First-principles data

At the GGA-PBEsol level, Ba4In2Te5Se3 (P1) shows a volume of 34.3 Å³ per atom.

At the r²SCAN level, VPd5Cu4 (P4/mmm) shows a volume of 13.5 Å³ per atom.

According to optB88-vdW, Zr2V3Ir (R-3m) has a volume of 16.6 Å³ per atom.

According to HSE, LaPt3Au (Imm2) has a volume of 19.7 Å³ per atom.

At the r²SCAN level, In2NSb (Pmc21) shows a volume of 23.9 Å³ per atom.

At the GGA-PBEsol level, PtSi2 (Pnnm) shows a volume of 15.7 Å³ per atom.

According to PET-MAD-S 1.6 (machine-learned potential), Hf5Ti3Mo6 (Pm) has a volume of 17.5 Å³ per atom.

At the r²SCAN+rVV10 level, ScCoRhSn (Pmmm) shows a volume of 15.7 Å³ per atom.